| formula | symmetry | case | functional | result | experiment |
|---|---|---|---|---|---|
| In₃Se₂S₂ | C2/m | - | isotropic Eliashberg theory in r²SCAN | isotropic Eliashberg Tc 2.8 K | - |
| PmZn3 | P63/mmc | - | isotropic Eliashberg theory in r²SCAN | isotropic Eliashberg Tc 2.4 K | - |
| W₇Zr | P4/mmm | - | isotropic Eliashberg theory in r²SCAN | isotropic Eliashberg Tc 0.0 K | - |
| Al₂ZnSc | P4/mmm | - | isotropic Eliashberg theory in r²SCAN | isotropic Eliashberg Tc 0.0 K | - |
| SrNi4Cu8 | I4/mmm | - | isotropic Eliashberg theory in r²SCAN | isotropic Eliashberg Tc 0.0 K | - |
| Zr₃Sc₃N₄ | C2/m | - | isotropic Eliashberg theory in r²SCAN | isotropic Eliashberg Tc 1.6 K | - |
| Ge2Se3 | P-3m1 | - | isotropic Eliashberg theory in PBEsol | isotropic Eliashberg Tc 3.4 K | - |
| Ti₃PN | Cmcm | - | isotropic Eliashberg theory in r²SCAN | isotropic Eliashberg Tc 0.0 K | - |
| In₃CdY₄ | P4/mmm | - | isotropic Eliashberg theory in r²SCAN | isotropic Eliashberg Tc 0.0 K | - |
| Zr₈N₅ | R3̄m | - | isotropic Eliashberg theory in r²SCAN | isotropic Eliashberg Tc 5.3 K | - |
| La₄Pb₂Cl₃ | P3̄m1 | - | isotropic Eliashberg theory in PBEsol | isotropic Eliashberg Tc 0.2 K | - |
| Mo₅Ta₆Ti | P4/mmm | spin-orbit: if heavy | Eliashberg theory (on r²SCAN's linear response, with PBEsol's spin-orbit correction) | isotropic Eliashberg Tc 4.9 K; anisotropic Eliashberg Tc with the r2SCAN functional (incl. SOC correction, if any) 5.3 K; dimensionless e-ph coupling constant 0.77; ω_log (r2SCAN, with any SOC correction) 13.3 meV; γ (r2SCAN, with SOC correction if any) 52.97 mJ/(mol K²); intrinsic London penetration depth from r²SCAN, with any correction for spin-orbit coupling 45 nm | - |
| Ti2Si | I4/mcm | - | isotropic Eliashberg theory in r²SCAN | isotropic Eliashberg Tc 0.0 K | - |
| Nb₃S₂ | I4/mmm | - | isotropic Eliashberg theory in r²SCAN | isotropic Eliashberg Tc 1.6 K | - |
| Cu₃SiSe₄ | I4̄2m | - | isotropic Eliashberg theory in r²SCAN | isotropic Eliashberg Tc 0.0 K | - |
| Mo2GaC MAX phase | P63/mmc | - | isotropic Eliashberg theory in r²SCAN | isotropic Eliashberg Tc 9.8 K | superconducting temperature 4 K (MAX phase) |
| Hf₄AlN₃ | P6₃/mmc | - | isotropic Eliashberg theory in r²SCAN | isotropic Eliashberg Tc 0.6 K | - |
| ScIn2Se4 | R-3m | - | isotropic Eliashberg theory in r²SCAN | isotropic Eliashberg Tc 6.4 K | - |
| In₄SbTe₃ | Pm3̄m | spin-orbit: if heavy | Eliashberg theory (on r²SCAN's linear response, with PBEsol's spin-orbit correction) | isotropic Eliashberg Tc 0.9 K; anisotropic Eliashberg Tc with the r2SCAN functional (incl. SOC correction, if any) 0.9 K; dimensionless e-ph coupling constant 0.52; ω_log (r2SCAN, with any SOC correction) 9.4 meV; γ (r2SCAN, with SOC correction if any) 9.39 mJ/(mol K²); intrinsic London penetration depth from r²SCAN, with any correction for spin-orbit coupling 40 nm | In4SbTe3 (NaCl type, Fm-3m): superconducting temperature 1.5 K |
| WC-type VN | P6̄m2 | - | isotropic Eliashberg theory in r²SCAN | isotropic Eliashberg Tc 0.0 K | VN (NaCl structure, Fm-3m): superconducting temperature 8.5 K (approximate) |
| Y2Zr2N3 | C2/m | - | isotropic Eliashberg theory in r²SCAN | isotropic Eliashberg Tc 0.4 K | - |
| Sc3Ni2Si3 | Cmcm | - | isotropic Eliashberg theory in r²SCAN | isotropic Eliashberg Tc 0.0 K | - |
| D022 HfAl3 | I4/mmm | - | isotropic Eliashberg theory in r²SCAN | isotropic Eliashberg Tc 0.0 K | - |
| Nb2SiC | P63/mmc | - | isotropic Eliashberg theory in r²SCAN | isotropic Eliashberg Tc 0.3 K | - |
| Zr₂SiN | P6₃/mmc | - | isotropic Eliashberg theory in r²SCAN | isotropic Eliashberg Tc 6.4 K | - |
| Pd₆Na₂P | Fm3̄m | - | isotropic Eliashberg theory in r²SCAN | isotropic Eliashberg Tc 0.0 K | - |
| Sc4AsS3 | R-3m | spin-orbit: if heavy | isotropic Eliashberg theory in r²SCAN | isotropic Eliashberg Tc 2.4 K | - |
| ordered Hf₁.₅Zr₀.₅N | C2/m | - | isotropic Eliashberg theory in r²SCAN | isotropic Eliashberg Tc 2.8 K | - |
| Mo₃Ti₂ | I4/mmm | spin-orbit: if heavy | isotropic Eliashberg theory in r²SCAN | isotropic Eliashberg Tc 13.2 K | Ti0.4Mo0.6 (alloy, β, Im-3m): superconducting temperature 1.4 K (polycrystal, quenched from 1100 °C, magnetic) |
| Mg₂BaLi₁₀ | Fmmm | - | isotropic Eliashberg theory in PBEsol | isotropic Eliashberg Tc 0.3 K | - |
| Y8P3S4 | C2/m | - | isotropic Eliashberg theory in r²SCAN | isotropic Eliashberg Tc 0.0 K | - |
| CuZr₄O₂ | Cmcm | - | isotropic Eliashberg theory in r²SCAN | isotropic Eliashberg Tc 1.6 K | - |